amorphous In-Ga-Zn-O (In:Ga:Zn = 1:2:1), Ga atom (bonded to 4 O; 4.00 Å from the defect) at interstitial H (charge -1; as a hydroxyl; nearest metals Ga at 2.3 Å, Ga at 2.4 Å, In at 2.5 Å, Ga at 2.6 Å and In at 2.9 Å) by DFT-r2SCAN (remark: such values missed their lab check; a learned potential made the glass; metals trap two of the electrons, and in HSE06 such forms are almost never as stable as charge +1; includes a lasting rearrangement of the glass) -> C_Q (e²qQ/h) of ⁷¹Ga 12.9 MHz, η (EFG) 0.75
corundum (Al2O3), Ta_Al center, total magnetic moment 3 μB for q = -1 and 2 μB for q = -2 by DD-r2SCAN -> mass-weighted atomic displacement between the relaxed -1 and -2 charge states 6.48 amu^½ Å, largest atomic displacement between the -1 and -2 charge states 1.10 Å
SiClI adsorbate on a Sc/Si-terminated ScSi(010) slab (bulk axes c < a < b) by r2SCAN+rVV10//rev-vdW-DF2 (remark: the same calculation in rev-vdW-DF2 missed its lab check) -> formation energy (gas-phase reference states: HCl, SiH4, HI, H2) -3.27 eV
fivefold-coordinated site on GaF3(01-12), ligand transfer F* + B(CH3)3 → CH3* + BF(CH3)2, which hands CH3 to a top Ga atom (originally bonded to 5 F), surface area of 2.01 nm² per cell by RPBE//r2SCAN+rVV10 (remark: not checked against measurements) -> ΔE_ads before reaction (negative if bound) 0.27 eV, reaction energy at infinite separation of both reactants and products 0.02 eV, energy of the adsorbed products relative to the separated reactants, before desorption -0.19 eV, energy of the desorbed gaseous product relative to its adsorbed state 0.21 eV
monoclinic Ga2O3, H_i–Hf_Ga pair, global-minimum configuration found for each charge state by DD-r2SCAN (remark: not checked against measurements) -> relaxation volume in charge state 0 11.9 Å^3, formation energy sensitivity to equibiaxial tensile strain in the (001) plane for the defect with charge 0, ∂E_form/∂ε -253 meV/%, dE_f/dε (uniaxial stress ∥ [100], tensile ε > 0, q = 0) -72 meV/%
amorphous Ga-Zn mixed oxide with a molar Ga-to-Zn ratio of 5:1, O atom (bonded to 1 Ga and 3 Zn at 1.79 to 2.38 Å), quenched, defect-free, sample ID 6 by HSE06 on r2SCAN geometries (remark: such values missed their lab check; a learned potential made the glass) -> NQCC C_Q for ¹⁷O -3.88 MHz
ordered inverse spinel Zn2SnO4 in P4122, Ru_Sn center by DD-RSH-CAM (remark: the carriers may be the host's own; a charge may not be stable) -> most positive thermodynamically stable charge state 2 e
ZnO (space group P6_3mc) doped with 5.9×10²⁰ cm⁻³ of P replacing 1.39% of the Zn atoms, periodic doping, neutral charge state, lattice vectors held at pristine r2SCAN values, 3m symmetry at the dopant, SOC off by TASK on r2SCAN geometries (remark: not checked against measurements) -> electron–dopant scattering potential (rms matrix element × cell volume) for states 0.40 Å⁻¹ apart and 0.54 eV from the band edge 190 eV Å³
the reaction HfI4* + SiI3* → HfI3* + SiI4* on Si-terminated HfSi(210) (axes b < c < a) by harmonic transition-state theory on optB88-vdW//rev-vdW-DF2 (remark: the same calculation in rev-vdW-DF2 missed its lab check on barriers; an adsorbate has partly split; a pose with a barely broken bond is lower; close to its periodic image, so may depend on the cell's size; the barrier may be too low, as DFT didn't follow the whole path; a much lower path may exist) -> log10 of the backward rate constant in site⁻¹ s⁻¹ at 300 °C and unit coverages 5.0
interstitial Cu near the interface of SiO2 on Si3N4, 0.5 Å into the amorphous SiO2 from interface 2, bonded to 2 N + 2 O at charge +2, bonded to 1 N + 1 O + 2 Si at charge -1, Fermi level at the VBM of amorphous Si3N4, against fcc Cu by DFT-HSE06 (remark: one site in one model; its depth differs with its charge; a hybrid's energy for a metal is a doubtful reference; not checked against measurements) -> ΔE_f, charge state +1 -0.11 eV
diamond cubic Si, interstitial vanadium neighboring a substitutional Au atom, charge 0, spin 1, about C3v symmetry, nucleus: Si with 3 Si at 2.34 to 2.41 Å, 1 Au at 2.44 Å and 1 V at 2.74 Å, 2.74 Å from the atom with the most spin, mean of 3 alike by PBEsol on HSE06 geometries (remark: the isotropic part lacks core polarization) -> ²⁹Si isotropic hyperfine coupling constant 11.5 MHz, axial component b of the ²⁹Si hyperfine tensor (A∥ = a + 2b) 2.11 MHz
hexagonal Ta2AlC in P63/mmc, diffusion of interstitial B, ground state B_C with the C atom pushed out, slow axis [001] by r2SCAN+rVV10 + harmonic transition-state theory on rescaled r2SCAN geometries and vibrations (remark: not checked against measurements; the lowest interstitial has a host atom off its site, which may take a high barrier to reach; in the undisturbed crystal it would dissolve less, bind to vacancies more strongly and perhaps move faster; most of the impurity would be trapped at vacancies, so a measured diffusivity would be lower; reaching this path from the most stable site may cost more) -> common logarithm of the diffusion constant in m² s⁻¹ at 100 °C -66.8, common logarithm of the diffusion constant in m² s⁻¹ at 400 °C -39.6, common logarithm of the diffusion constant in m² s⁻¹ at 800 °C -27.0, diffusion activation energy Q (from the slope of the Arrhenius plot at 400 °C) 4.51 eV, log10 of the diffusion pre-exponential factor D_0 (m²/s) at 400 °C -5.8